Compound & Case & Theory & Remark & Effective correlation energy U (charge 0) [eV] \\
\hline
interstitial H near the interface of amorphous HfO2 on amorphous SiO2 & 2.5 Å into the amorphous SiO2 from interface 2, bonded to 1 O at charge +1, bonded to 1 Si at charge -1 & HISS & one site in one model; includes a wider rearrangement of the stack; the H stays a proton, with its electrons on the stack's own atoms; not converged with the cell's size; the same calculation in HSE06 missed its lab check & -2.53 \\